Ni₅Sn (space group #65) / HSE (remark: doubtful: it includes the strain energy of another functional's geometry) / formation energy -0.12 eV per atom
GeS₃Si (space group #14) / r2SCAN+rVV10 / formation energy -0.61 eV per atom
HfSe₈TaTi₂ (space group #8) / OFR2 (remark: doubtful: it includes the strain energy of another functional's geometry) / formation energy -1.18 eV per atom
GeNbSi₂Ta₂Ti₃ (space group #38) / PET-MAD-S 1.6 (machine-learned potential) / formation energy -0.65 eV per atom